* InAl5P6 (Cm), -3% uniaxial strain along [010]: PBE longest distance from In to its first shell of neighbours 2.548 Å